TiVFe2 (space group Fm-3m); r²SCAN; permittivity at 633 nm (ε1) -0.26; permittivity at 633 nm (ε2) 19
Pd2AuAl2 (space group P4/mbm); r²SCAN; permittivity at 633 nm (ε1) 5.1; permittivity at 633 nm (ε2) 15
TaCrCo (space group Imma); r²SCAN; permittivity at 633 nm (ε1) 2.0; permittivity at 633 nm (ε2) 34
LaIrPdGe2 (space group P4/nmm); r²SCAN; permittivity at 633 nm (ε1) -5.0; permittivity at 633 nm (ε2) 10
LaMg4Cu2 (space group P42/mnm); r²SCAN; permittivity at 633 nm (ε1) -16; permittivity at 633 nm (ε2) 23
Ca3AgGa3Si2 (space group P-62m); r²SCAN; permittivity at 633 nm (ε1) 8.1; permittivity at 633 nm (ε2) 35
Sr2Ir4InSn3 (space group P-4m2); r²SCAN; permittivity at 633 nm (ε1) -3.7; permittivity at 633 nm (ε2) 17
Ti4TaAl5 (space group P4/mmm); r²SCAN; permittivity at 633 nm (ε1) -0.21; permittivity at 633 nm (ε2) 17
FeCuAl2 (space group P4/mmm); r²SCAN; permittivity at 633 nm (ε1) -1.8; permittivity at 633 nm (ε2) 17
Hf4GaC2 (space group Cmcm); r²SCAN; permittivity at 633 nm (ε1) 5.3; permittivity at 633 nm (ε2) 14
CaPb2PtO6 (space group Cmmm); r²SCAN; permittivity at 633 nm (ε1) 4.8; permittivity at 633 nm (ε2) 4.8
VW2Cr (space group P4/mmm); r²SCAN; permittivity at 633 nm (ε1) 4.2; permittivity at 633 nm (ε2) 25